Computed values

crystal	symmetry	system	theory	remark	result
monoclinic C14H20Br3IN2	C2/c, No. 15	neutral vacant Br site (VBr), at (0.19, 0.43, 0.39), Wyckoff 8f, μ_Br at the Br-rich limit	r2SCAN+rVV10	-	formation enthalpy 1.25 eV
M'-type LuTaO4	-	Cl substitutional on O (ClO), Wyckoff position 4g (0.25, 0.08, 0.59)	r2SCAN with HSE06 band edges	further charges may be stable	no. of unpaired e⁻ (charge +1) 0.00; no. of unpaired e⁻ (charge 0) 1